According to r2SCAN with semicore states, an O atom (bonded to 2 Ga and 1 Zn at 1.82 to 2.03 Å) (the lower in coupling of 2 such) in Ga-Zn-O in the amorphous phase (Ga:Zn at. ratio 2:1) (undefected host, quenched structure no. 3) (remark: such values missed their lab check; a learned potential made the glass; the sign means little, as η is near 1) has a ¹⁷O quadrupole coupling C_Q (eQV_zz/h) of -5.16 MHz.